Crystal, Symmetry, Functional, Tl 6s partial density of states at the Fermi level per eV per Tl atom, Tl 6p partial density of states at the Fermi level per eV per Tl atom, U 6d partial density of states at the Fermi level per eV per U atom, U 5f partial density of states at the Fermi level per eV per U atom, Se 4p partial density of states at the Fermi level per eV per Se atom
U3Tl2NaSe8, R3m, r²SCAN+rVV10, 0.006, 0.007, 0.044, 0.50, 0.022